Simulation summary

* Σ9 (110) twist grain boundary in fcc Rh: r²SCAN shortest rhodium-rhodium distance 2.42 Å